Computed values

r²SCAN run on NbSeI [F-43m], (110)-oriented surface, 9.4 Å film (remark: doubtful: the reference from which the result counts may be unsound) finished: surface energy per unit area = 0.69 J/m²
PET-OMat-S (machine-learned potential) run on ordered CoAl₀.₅Ga₁.₅ [Pn-3m] finished: incompressibility = 113 GPa
optB88-vdW run on Rh₂Pd₃ [R-3m], (10-11)-oriented surface, 9.4 Å film finished: work function Φ = 5.10 eV
r²SCAN run on Ir2CoGe4 [C2/m], (110) surface, 9.8 Å film finished: surface energy per unit area = 1.55 J/m²